First-principles data

formula	space group	system	theory	remark	Fermi contact hyperfine parameter a of ¹¹⁵In [MHz]	anisotropic ¹¹⁵In hyperfine interaction constant b (A∥ = a + 2b) [MHz]
InGaZnO₄	P2/m	nitrogen–lithium defect pair (NO–LiZn), Ga and Zn ordered in rows, charge +1, spin 1/2, on the O site with 2 Ga and 2 Zn at a mean 2.03 Å, about C1 symmetry, nucleus: In with 6 O at 2.09 to 2.28 Å, 3.02 Å from the atom with the most spin	PBEsol on HSE06 geometries	this charge is never the stable one; the isotropic part lacks core polarization	-34.5	0.91
bixbyite In2O3	Ia-3	Mg on In's site next to a vacancy of In, charge 0, spin 1, on the In site with 6 O at a mean 2.18 Å and the In site with 6 O at a mean 2.19 Å, about C1 symmetry, nucleus: In with 5 O at 2.09 to 2.16 Å, 3.71 Å from the atom with the most spin	DD-PBE0 on HSE06 geometries	the isotropic part lacks core polarization	-9.32	0.73